According to GFN1-xTB (tight binding), In2Al2BP5 (space group No. 8) (+2.4% biaxial strain parallel to (010)) has a strain energy Es of 10.54 meV atom⁻¹ and an average in-plane normal stress (+ tensile, − compressive) of 3.303 GPa. At the PET-OMat-S (machine-learned potential) level, Ti4NiAg (space group No. 123) (under biaxial strain of +2% in the (110) plane, other dimensions fixed) shows a strain energy Es of 10.19 meV atom⁻¹ and an average in-plane normal stress (+ tensile, − compressive) of 4.862 GPa. According to SevenNet-l3i5 (machine-learned potential), gamma-Ba4Ta2O9 (space group No. 176) (uniaxially strained by +1.2% along [1-100]) has a strain energy Es of 0.714 meV atom⁻¹ and a stress along the uniaxial loading direction (positive for tension) of 1.064 GPa. According to r²SCAN+D3(BJ), In2GaTeSe2 (space group Cm) (-3% uniaxial strain along [100]) has a strain energy Es of 5.472 meV atom⁻¹ and a stress along the uniaxial loading direction (positive for tension) of -1.904 GPa.